DFT results

DFT (r2SCAN) run on Ga4PAs2Sb in P-42m, substitutional Se on the As site (SeAs), 1 in 8 finished: a-axis lattice constant = 5.761 Å, lattice parameter c = 5.747 Å, average distance from the impurity site to the 4 nearest atoms = 2.586 Å, volume change per atom = 1.312 %
hybrid DFT (HSE06) run on Cs2AgNbS4(010) slab in Fddd, 17.6 Å film finished: E_surf = 0.2 J/m²
DFT (PBEsol) run on Ga4Al3As7 in Imm2, neutral Al antisite on the Ga site (AlGa) (site 1 of 4), 28-atom cell, from the pure elements finished: defect formation energy = -0.3 eV
GFN1-xTB (tight binding) run on diamond (C), substitutional Sb atom (SbC), 1 in 32 finished: theoretical largest energy gap near the Fermi level = 5.601 eV, theoretical HOMO-LUMO gap = 0.000 eV [measured: undoped C (diamond, Fd-3m): band gap 5.4 eV (298 K)]